InAl4P5 in R3m by r2SCAN → frequency of the lowest Γ-point optical mode (negative values denote imaginary frequencies) 55.09 cm-1, Tr(κL)/3 at room temperature 39.25 W m-1 K-1, κL (⊥ c, 300 K) 51.23 W m-1 K-1, isotropic average of the lattice thermal conductivity tensor at room temperature in the absence of isotopic disorder 39.31 W m-1 K-1
SnB2TiSe6 in R-3 by HSE06 → frequency of the lowest Γ-point optical mode (negative values denote imaginary frequencies) 12.30 cm-1